First-principles data

Q: What does r2SCAN meta-GGA give for interstitial hydrogen in amorphous Ga2O3 (mean across sites) (remark: a learned potential made the glass; not checked against measurements)?
A: The lowest single-hop barrier for proton transfer to another O, charge +1 is 0.67 eV and the lowest activation energy for one-step transfer of H from metal to oxygen forming OH, charge -1 is 1.33 eV.

Task: estimate the ωB97M-V//ωB97X-D3(BJ) result for the gas-phase dissociative electron attachment e⁻ + Mo(PhEt)(CO)2 → Mo(PhEt)(CO)⁻ + CO (PhEt: ethylbenzene) (remark: not checked against measurements).
Answer: thermochemical onset at 0 K 1.27 eV

Q: What does optB88-vdW//rev-vdW-DF2 give for the conversion of adsorbed Mo(acac)2 and adsorbed O to adsorbed Mo(CH3C(O)CHC(CH2)O)(acac) and adsorbed OH on Mo(321) (acac: acetylacetonate) (remark: the same calculation in rev-vdW-DF2 missed its lab check)?
A: The activation barrier with respect to the separately adsorbed reactants is 1.02 eV.

Task: estimate the HSE06 ΔSCF on r2SCAN geometries result for a S–In defect pair (SSi–InSi) in elemental silicon-I (charge +1, atom: Si with 3 Si at 2.35 to 2.37 Å and 1 S at 2.36 Å, 2.4 Å from the defect) (remark: such values missed their lab check; one k-point can split like atoms by about 0.3 eV; the frozen core may make Si's shifts 10 to 20% too large).
Answer: Si 2p core-level shift (CLS) referenced to the ideal bulk crystal 1.38 eV

Q: What does ωB97M-V/C-PCM//B3LYP-D4 give for wet-chemical scission of the organosilicate low-k model compound Si(OSiH3)2(CH3)–OSiH3 at its Si–O bond by two molecules of HF in aqueous medium (adduct-free direct pathway, 1 M etchant as a preformed complex, 3 added explicit waters) (remark: this method missed its lab check; the change with temperature is unreliable)?
A: The log10 of the Eyring rate constant per bond (s⁻¹) at 80 °C and 1 M preassociated etchant is -2.2.

Q: What does scalar-relativistic ωB97M-V give for the gallium–tungsten neutral-atom pair in isolation (zero of energy at infinitely separated atoms, lowest electronic state obtained) (remark: not checked against measurements; lacks spin-orbit coupling, which matters here)?
A: The E_int at R = 1.6 Å is 11.71 eV, the E_int at R = 1.8 Å is 4.374 eV, the E_int at R = 2 Å is 0.849 eV, the E_int at R = 2.2 Å is -1.020 eV and the E_int at R = 2.4 Å is -1.787 eV.

Q: What does rev-vdW-DF2 give for a parallel bilayer of WSe2 sliding from AbA BcB to AbA CaC stacking (at -1% biaxial strain, sites lettered from the bottom, anions in capitals) (remark: the same calculation in r2SCAN+rVV10 missed its lab check; sensitive to the choice of valence shells)?
A: The width of a shear stacking boundary according to the Frenkel-Kontorova model is 4.26 nm.

Task: estimate the RPBE//rev-vdW-DF2 result for hydrogen loss from adsorbed NH2 (NH2* → NH* + H*) on the Si/Ti-terminated C54-TiSi2(131) slab with bulk axes a < b < c (remark: not checked against measurements).
Answer: reaction energy at infinite separation of the adsorbed species -0.25 eV

Q: What does HSE06 ΔSCF on r2SCAN+rVV10 geometries give for a surface Zr atom (bonded to 6 O, and to N of the adsorbate; 1.2 Å below the adsorbate-free surface's top heavy atom) beside the adsorbed product of the step O-Zr(NEtMe)3* + H2O → O-Zr(NEtMe)2(OH)* + HNEtMe (earlier: Zr(NEtMe)4 binds at O-H and loses NEtMe as HNEtMe) on hydroxylated monoclinic ZrO2(-111), with 4.5 bridging OH per nm² (coverage 0.75 per nm²) (remark: its lab check passed, but had no case like this; the product may have lower forms; less sure for a transition metal in a compound)?
A: The Zr 3d5/2 chemical shift referenced to the substrate's own Zr 3d5/2 line is 0.21 eV.

Task: estimate the r2SCAN meta-GGA result for interstitial O in amorphous Ga-Zn oxide (Ga:Zn = 2:1) (at a site where it rests at charge 0 as a peroxide ion, with O bonded to Ga at 1.89 Å, Zn at 2.10 Å, and O bonded to Ga at 1.95 Å, Zn at 2.16 Å, Zn at 2.22 Å) (remark: a learned potential made the glass; not checked against measurements, and a related check on crystals missed; a single hole may be bound too weakly; one site in one model; includes a lasting rearrangement of the glass).
Answer: (0/-1) acceptor level below the conduction band 1.10 eV, (-1/-2) double acceptor level below the conduction band 1.85 eV, (0/-1) acceptor level above the valence band 0.95 eV and (-1/-2) double acceptor level above the valence band 0.20 eV

Task: estimate the scalar-relativistic r2SCAN result for an isolated pair of neutral P and Sr atoms (lowest electronic state found, spin-unrestricted).
Answer: 2M_S at R = 0.5 Å 3, 2M_S at R = 0.6 Å 1, 2M_S at R = 0.7 Å 3, 2M_S at R = 0.8 Å 3, 2M_S at R = 0.9 Å 1 and 2M_S at R = 1 Å 1

Task: estimate the ωB97M-V without VV10//ωB97X-D3(BJ) result for gaseous MoOI2 (name: diiodooxomolybdenum).
Answer: permanent dipole moment (PDM) 0.10 D

Q: What does HSE06-D3(BJ)//r2SCAN+rVV10 give for the reaction [C5H13O2Si]* + Ru(tmm)(CO)3 → [C5H13O2Si]Ru(tmm)(CO)2* + CO (Ru(tmm)(CO)3 = tricarbonyl(trimethylenemethane)ruthenium) at a full inhibitor layer of trimethoxy(propyl)silane (bound by Si(nPr)(OMe)3 + H* → SiC5H13O2* + CH4O; 2.0 per nm²), less one molecule per cell, on amorphous TiO2 with 4.1 OH per nm² (1.46 nm² cell) (remark: not checked against measurements; one patch of a glass that a learned potential made)?
A: The ΔE‡ relative to the separated reactants is 1.30 eV, the activation barrier relative to the adsorbed state is 2.22 eV, the E(adsorbed products) − E(separated reactants) is 0.78 eV and the E(separated products) − E(separated reactants) is 0.93 eV.

Task: estimate the ωB97X-D3(BJ) result for gaseous Hf(CF3)(OMe)3⁺ (doublet, rearranged, cation of: trimethoxo(trifluoromethyl)hafnium).
Answer: q_Hirshfeld(Hf) 0.83 e and Hirshfeld spin population on the Hf atom 0.01

Q: What does r2SCAN+rVV10 give for the reaction N-H* + Hf(OtBu)4 → N-Hf(OtBu)3* + tBuOH (Hf(OtBu)4 = tetrakis(tert-butoxo)hafnium) at a full inhibitor layer of butanal (bound by butanal → C4H8O*; 0.9 per nm²) on a-Si3N4 with an areal density of 4.3 per nm² for NH2 and 4.3 per nm² for NH (A = 1.16 nm² per cell) (remark: an unconfirmed saddle; one patch of a glass that a learned potential made; the slab has a lower form)?
A: The partial charge of the reacting N atom at the transition state from Bader analysis is -1.74 e, the partial charge of the reacting H atom at the transition state from Bader analysis is 0.54 e, the partial charge of the reacting Hf atom at the transition state from Bader analysis is 2.68 e and the partial charge of the reacting O atom at the transition state from Bader analysis is -1.22 e.

Task: estimate the DLPNO-CCSD(T)/CBS//B3LYP-D4 plus ωB97M-V/SMD solvation result for the aqueous oxidation of the Si-Si bond of Si(SiH3)(NH2)(OH)-SiH3 (a cluster model of silicon with nitrogen) by HO2⁻ (3 further explicit waters, etchant at 1 mol/L, multistep oxidation) (remark: this method missed its lab check).
Answer: complexation free energy at 25 °C (reactant complex minus separated reactants) -5.5 kJ mol⁻¹, ΔG‡(TS1) vs. separated reactants (Si–O formation, 25 °C) 24.9 kJ mol⁻¹, G(adduct intermediate) − G(separated reactants) at 25 °C 3.7 kJ mol⁻¹, G_rel of TS2 (Si–O formation + Si–Si scission + O–O scission + H transfer, 25 °C, zero at isolated reactants) 12.8 kJ mol⁻¹ and Gibbs free energy change from the separated reactants to the product complex at 25 °C -560.4 kJ mol⁻¹

Task: estimate the rev-vdW-DF2 result for the reaction NbBr5* + H* → NbBr4* + HBr* on Si-terminated NbSi2(10-12) (remark: this method puts whole depositions too far uphill).
Answer: reaction energy at infinite separation of the adsorbed species 0.79 eV

Task: estimate the r2SCAN meta-GGA result for the 13 non-hydroxyl O atoms (those within 4 Å of the defect) at interstitial H (charge +1; as a hydroxyl; nearest metals Ga at 2.3 Å, Zn at 2.6 Å, Ga at 2.9 Å, In at 3.1 Å and Ga at 3.2 Å) in amorphous indium gallium zinc oxide with an atomic ratio of In:Ga:Zn = 2:2:1 (remark: not checked against measurements; a learned potential made the glass; includes a lasting rearrangement of the glass; without the cell's charged background, about 0.2 eV higher per unit of positive charge).
Answer: average O 1s XPS binding-energy shift (initial-state approximation, referenced to the same atoms without the defect) 0.05 eV

Q: What does transition-state theory on ωB97M-V//r2SCAN+rVV10 give for the reaction O-H* + Ru(EtCp)2 → O-Ru(EtCp)* + EtCpH (Ru(EtCp)2 = bis(ethylcyclopentadienyl)ruthenium) at a full inhibitor layer of (dimethylamino)trimethylsilane (bound by SiMe3(NMe2) + H* → SiC3H9* + C2H7N; 2.8 per nm²), less one molecule per cell, on amorphous SiO2 with 4.1 OH per nm² (1.45 nm² cell, gas at 10 Pa) (remark: not checked against measurements; one patch of a glass that a learned potential made; the slab has a lower form; with estimated vibrations)?
A: The activation energy of the reaction from the adsorbed state, from the local Arrhenius slope at 250 °C is 2.73 eV, the log10 k_fwd (k_fwd in s⁻¹, adsorbed reactant) at 250 °C is -15.2, the log10(k_rev/s⁻¹) at 250 °C is 2.3, the Arrhenius activation energy for product desorption into the gas phase at 250 °C is 1.20 eV, the log10 k in s⁻¹ for the product desorption step at 250 °C is 6.2 and the log10 of the reactive uptake coefficient at 250 °C is -26.0.

Q: What does DD-r2SCAN give for Mn on Ga's site in wurtzite GaN [P63mc] (net spin 4 μB at charge 0 and 5 μB at charge -1) (remark: such values missed their lab check)?
A: The Franck–Condon shift d_FC in charge state 0, from the geometry of charge state -1 is 0.64 eV, the Huang–Rhys factor in charge state 0, starting from the geometry of charge state -1 is 10, the effective phonon energy ħΩ in charge state 0, along the 0/-1 configuration coordinate is 57 meV, the Franck–Condon shift d_FC in charge state -1, from the geometry of charge state 0 is 0.72 eV, the Huang–Rhys factor in charge state -1, starting from the geometry of charge state 0 is 12 and the effective phonon energy ħΩ in charge state -1, along the 0/-1 configuration coordinate is 55 meV.

Q: What does r2SCAN+rVV10//rev-vdW-DF2 give for loss of one I atom from adsorbed AlI2 to the surface, forming AlI* and I*, on Al-terminated Al3Ta(110) (remark: this method puts whole depositions too far uphill; the surface itself rearranges)?
A: The reaction energy at infinite separation of the adsorbed species is 0.52 eV.

Q: What does B2GP-PLYP-D3(BJ)//ωB97X-D3(BJ) give for the gas-phase ion-pair formation e⁻ + ReO2Br → ReOBr⁺ + O⁻ + e⁻ (remark: not checked against measurements)?
A: The thermochemical onset at 0 K is 14.55 eV.

Q: What does LDA on r2SCAN+rVV10 geometries give for an unsupported 6-cation-layer HfO2 (110) slab cleaved from the tetragonal P42/nmc phase (Miller indices refer to a 3.6 × 3.6 × 5.2 Å cell, 1 O per 26 Å² cell on each surface replaced by 2 Cl each) (remark: not checked against measurements)?
A: The energy of the parent bulk crystal relative to the bulk monoclinic (P21/c) phase is 114.6 meV per cation.

Task: estimate the r2SCAN molecular dynamics result for one impact of a neutral 8 eV He atom on bare W(100) surface (incidence along the surface normal, impact parameter 0.77 Å with respect to first-layer W and 1.23 Å with respect to W at 1.5 Å depth, surface temperature 0 K, depth counted downward from the top host atom) (remark: one trajectory, not a mean).
Answer: projectile depth at 0.7 fs -3.42 Å, projectile depth at 4 fs -2.77 Å, projectile depth at 7.3 fs -2.12 Å, projectile depth at 10.8 fs -1.47 Å, projectile depth at 14.6 fs -0.96 Å and projectile depth at 16 fs -0.92 Å

Task: estimate the rev-vdW-DF2 on r2SCAN+rVV10 geometries result for one CH4 molecule in Si4O5N2 with an amorphous structure (remark: not checked against measurements; a learned potential made the glass).
Answer: gas permeation barrier, taken as the maximum insertion energy along the easiest path through the glass with respect to the free gas (median of 5 supercells) 2.79 eV and median diffusion activation energy E_D (5 cells, maximum along the most favourable pathway through the glass, measured from the most stable site) 2.77 eV

Task: estimate the scalar-relativistic PBE0 result for an isolated pair of neutral Ni and Ru atoms (lowest electronic state found, head-on collision, by centre-of-mass energy) (remark: not checked against measurements).
Answer: r_min at 1 eV 1.708 Å, r_min at 3 eV 1.626 Å, r_min at 10 eV 1.452 Å, r_min at 30 eV 1.254 Å, r_min at 100 eV 1.020 Å and r_min at 300 eV 0.807 Å

Task: estimate the r2SCAN meta-GGA result for an O atom (bonded to 2 In and 1 Ga; 3.22 Å from the defect) at an O vacancy (charge 0; the missing O was bonded to 1 In and 3 Zn; nearest metals Zn at 1.5 Å, Zn at 1.6 Å, In at 2.0 Å, Zn at 3.1 Å and Ga at 3.6 Å) in amorphous indium gallium zinc oxide with an atomic ratio of In:Ga:Zn = 2:1:2 (remark: not checked against measurements; a learned potential made the glass; with the core hole its sign may differ).
Answer: initial-state contribution to the O 1s binding energy shift from the average over O atoms in the defect-free film 0.07 eV and initial-state oxygen 1s core-electron binding energy minus that of the same atom without the defect -0.04 eV

Q: What does transition-state theory on RPBE//r2SCAN+rVV10 give for the etch step (*Si)2(*SiF)GeF + HF(g) → (*Si)(*SiF)GeF2 + *SiH (HF breaking the Ge-Si back bond) on 2×1-reconstructed Si0.5Ge0.5(100) surface, one F per dimer atom (one Ge at the site coordinated before the step to F at 1.74 Å and Si at 2.40, 2.41 and 2.46 Å, 1.22 nm² simulation cell) (remark: r2SCAN+rVV10 missed its lab check on barriers; one random arrangement of the alloy)?
A: The log10 of the pseudo-first-order rate constant in s⁻¹ per free site, from the gas at 1 Torr and 25 °C is -23.4, the log10 of the pseudo-first-order rate constant in s⁻¹ per free site, from the gas at 1 Torr and 250 °C is -12.1 and the log10 of the pseudo-first-order rate constant in s⁻¹ per free site, from the gas at 1 Torr and 600 °C is -6.0.

Q: What does ωB97M-V/SMD//B3LYP-D4 give for H3PO4-assisted hydrolysis of the Si–N bond in the silicon oxynitride cluster model Si(OSiH3)(NH2)2-NHSiH3 in aqueous solution (3 additional explicit H₂O, etchant at 1 mol L⁻¹, associative reaction path) (remark: this method missed its lab check)?
A: The E_elec(RC) rel. to isolated reactants is -70.4 kJ mol⁻¹, the electronic energy of the first intermediate (adduct) relative to the separated reactants is -104.9 kJ mol⁻¹, the electronic energy of TS2 (2 H transfers) relative to the separated reactants is -84.3 kJ mol⁻¹, the electronic energy ΔE of intermediate 2 (adduct) referenced to the free reactants is -133.5 kJ mol⁻¹, the third-transition-state electronic energy ΔE measured from the isolated reactants (Si–O bond making) is -98.1 kJ mol⁻¹ and the ΔE_elec of the adduct intermediate Int3 vs. separated reactants is -131.3 kJ mol⁻¹.

Q: What does rev-vdW-DF2 give for the Al(CH3)3F* + TiF3* ⟶ Al(CH3)2F* + Ti(CH3)F3* step at the Al-terminated γ-TiAl (110) slab (remark: this method missed its lab check; a lower minimum lies just before the saddle)?
A: The activation barrier with respect to the separately adsorbed reactants is 0.58 eV.

Task: estimate the r2SCAN+rVV10//rev-vdW-DF2 result for H atom transfer from adsorbed CH2NH to the Si-terminated (112) surface of tetragonal MoSi2, leaving CHNH* (remark: the same calculation in rev-vdW-DF2 missed its lab check).
Answer: forward activation barrier from the adsorbed reactant 1.27 eV and saddle-point energy with respect to the gaseous reactant -0.70 eV

Q: What does HSE06 hybrid DFT give for Sc/F co-substituted polar orthorhombic ZrO2, Sc at 3.12% of the cation sublattice and F at 1.56% of the anion sublattice (fully relaxed, one Zr31ScO63F special quasirandom structure (SQS), single-domain, x_1 along the long axis and x_3 along P, with P referenced to fluorite) (remark: not checked against measurements)?
A: The elastic stiffness C11 is 350 GPa, the elastic stiffness C22 is 400 GPa, the elastic stiffness C33 is 394 GPa, the elastic stiffness C23 is 130 GPa, the elastic stiffness C13 is 99 GPa and the elastic stiffness C12 is 133 GPa.